Within MACE-MPA-0 (machine-learned potential), Al3Ag2Y in P6/mmm is found to have a lowest optical phonon at the zone centre (negative if imaginary) of 80.76 cm⁻¹.